Calculated properties

1. Y3In2Te6 (space group C2/m): r2SCAN+rVV10 reflectivity (450 nm) 45 %, reflectivity (550 nm) 33 %, reflectivity (633 nm) 31 %, reflectivity (650 nm) 30 %
2. D023 MgAg3: r²SCAN reflectivity (450 nm) 55 %, reflectivity (550 nm) 91 %, reflectivity (633 nm) 95 %, reflectivity (650 nm) 95 %
3. CeAl4 (space group I4/mmm): r²SCAN reflectivity (450 nm) 63 %, reflectivity (550 nm) 58 %, reflectivity (633 nm) 56 %, reflectivity (650 nm) 56 %
4. LaNiSn (space group P-62m): r²SCAN reflectivity (450 nm) 54 %, reflectivity (550 nm) 51 %, reflectivity (633 nm) 51 %, reflectivity (650 nm) 52 %
5. YFe3Si2 (space group P6_3/mmc): r²SCAN reflectivity (450 nm) 46 %, reflectivity (550 nm) 52 %, reflectivity (633 nm) 55 %, reflectivity (650 nm) 56 %
6. Sr2Ru2GeSi (space group P4mm): r²SCAN reflectivity (450 nm) 35 %, reflectivity (550 nm) 36 %, reflectivity (633 nm) 38 %, reflectivity (650 nm) 37 %
7. Li2Mg8Ni (space group C2/m): r²SCAN reflectivity (450 nm) 79 %, reflectivity (550 nm) 80 %, reflectivity (633 nm) 78 %, reflectivity (650 nm) 77 %
8. Rh4Ir3Cu (space group C2/m): r²SCAN reflectivity (450 nm) 76 %, reflectivity (550 nm) 79 %, reflectivity (633 nm) 80 %, reflectivity (650 nm) 80 %
9. Ti2MoRh9 (space group P4/mmm): r²SCAN reflectivity (450 nm) 73 %, reflectivity (550 nm) 67 %, reflectivity (633 nm) 67 %, reflectivity (650 nm) 67 %
10. Y3Si5 (space group Fdd2): r²SCAN reflectivity (450 nm) 49 %, reflectivity (550 nm) 54 %, reflectivity (633 nm) 52 %, reflectivity (650 nm) 51 %
11. Cu2CdMnS4 (space group I-42m): r²SCAN reflectivity (450 nm) 26 %, reflectivity (550 nm) 14 %, reflectivity (633 nm) 7 %, reflectivity (650 nm) 6 %
12. HoIr3B2 (space group P6/mmm): r²SCAN reflectivity (450 nm) 46 %, reflectivity (550 nm) 58 %, reflectivity (633 nm) 54 %, reflectivity (650 nm) 52 %
13. AgGa3Al2 (space group C2/m): r²SCAN reflectivity (450 nm) 87 %, reflectivity (550 nm) 86 %, reflectivity (633 nm) 87 %, reflectivity (650 nm) 87 %
14. Sc2MgO (space group R-3m): r²SCAN reflectivity (450 nm) 52 %, reflectivity (550 nm) 51 %, reflectivity (633 nm) 52 %, reflectivity (650 nm) 52 %
15. Pd5AuAs2 (space group Immm): r²SCAN reflectivity (450 nm) 46 %, reflectivity (550 nm) 56 %, reflectivity (633 nm) 63 %, reflectivity (650 nm) 63 %
16. SrBi3 (space group C2/m): r2SCAN+rVV10 reflectivity (450 nm) 59 %, reflectivity (550 nm) 58 %, reflectivity (633 nm) 57 %, reflectivity (650 nm) 56 %
17. Ba2Ag5Ga4 (space group C2/m): r²SCAN reflectivity (450 nm) 56 %, reflectivity (550 nm) 59 %, reflectivity (633 nm) 55 %, reflectivity (650 nm) 55 %
18. Ba3Rh4In2 (space group C2/m): r²SCAN reflectivity (450 nm) 53 %, reflectivity (550 nm) 50 %, reflectivity (633 nm) 50 %, reflectivity (650 nm) 51 %
19. Y3AuZn2 (space group P4/mmm): r²SCAN reflectivity (450 nm) 45 %, reflectivity (550 nm) 49 %, reflectivity (633 nm) 48 %, reflectivity (650 nm) 49 %
20. TiCuSb (space group I4/mmm): r²SCAN reflectivity (450 nm) 44 %, reflectivity (550 nm) 45 %, reflectivity (633 nm) 47 %, reflectivity (650 nm) 47 %
21. Y2Pd3Au4 (space group C2/m): r²SCAN reflectivity (450 nm) 46 %, reflectivity (550 nm) 47 %, reflectivity (633 nm) 47 %, reflectivity (650 nm) 47 %
22. Ag3Al5 (space group Cm): r²SCAN reflectivity (450 nm) 80 %, reflectivity (550 nm) 78 %, reflectivity (633 nm) 79 %, reflectivity (650 nm) 79 %
23. Ta2NbSe6 (space group C2/m): r2SCAN+rVV10 reflectivity (450 nm) 23 %, reflectivity (550 nm) 43 %, reflectivity (633 nm) 45 %, reflectivity (650 nm) 45 %
24. NbMn4Al (space group F-43m): r²SCAN reflectivity (450 nm) 58 %, reflectivity (550 nm) 61 %, reflectivity (633 nm) 63 %, reflectivity (650 nm) 64 %